formula  symmetry  system  theory  remark  result
Hf₃CrN₄  #221  -  DFT (r2SCAN)  -  bulk modulus B0 270 GPa
Mn₃CuAu₂Sn₂  #38  +2% uniaxial strain parallel to [100]  DFT-PBEsol  -  total magnetic moment per atom 1.30 μ_B/atom
zincblende MnN  #216  -  DFT-PBE  doubtful: it includes the strain energy of another functional's geometry  ΔEf -0.32 eV/atom
MgPtTiO₄  #74  +2% strain along the [001] axis, no transverse cell relaxation  DFT-PBEsol  -  ⟨dNN⟩ 1.996 angstrom; shortest center-to-vertex distance in the Mg coordination polyhedron 2.019 angstrom; longest Mg–neighbour distance in the first coordination sphere 2.091 angstrom
Mg5SSe2Te2  Imm2  -  PET-OMAD-S+D3(BJ) (machine-learned potential)  -  V/N 27.0 Å^3/atom
Ba2BiTaO6  R-3  -  SevenNet-l3i5 (machine-learned potential)  doubtful: the cell is unstable against strain in DFT  Voigt–Reuss–Hill shear modulus 14.96 GPa; VRH-averaged elastic modulus E 43.17 GPa; stiffness matrix element C11 172.9 GPa; stiffness matrix element C12 130.2 GPa; stiffness matrix element C13 89.88 GPa; stiffness matrix element C33 168.2 GPa
WTeMo₂O₁₂  #8  ε_biax = -0.5% in the (001) plane  optB88-vdW  -  calculated Eg 0.22 eV
VTaO₄  #115  -  DFT-PBEsol  -  V/N 9.8 Å^3/atom